Within GGA-PBEsol, the GaTi2SeS2(100) surface (C2) (film 14.1 angstroms in thickness) is found to have a workfunction of 5.16 eV.
Within RPBE, the (110) surface of zinc-blende FeN (F-43m) (22.1 Å film) (remark: doubtful) is found to have a workfunction of 4.47 eV.
Within GGA-PBEsol, a (001) film of Cu (~11 Å thick, outermost Cu replaced by Pt) is found to have a workfunction of 5.76 eV.
Within GGA-PBE, a (111) film of Ta (ca. 13 Å thick) is found to have a workfunction of 3.79 eV.